Simulation summary

## K$_3$W$_4$S$_{12}$ in Im-3m, cubic, under 8 GPa pressure
r2SCAN results
calculated bandgap energy: 0.00 eV